Task: estimate the HSE06 result for Li_Ge in zinc-blende Ge₀.₅Si₀.₅.
Answer: nearest-neighbor Li-Ge distance (charge state -2) 2.52 angstrom, off-center distance of the Li dopant, charge state -2 2.22 angstrom, nearest-neighbor Li-Ge distance (charge state -3) 2.54 angstrom and off-center distance of the Li dopant, charge state -3 2.19 angstrom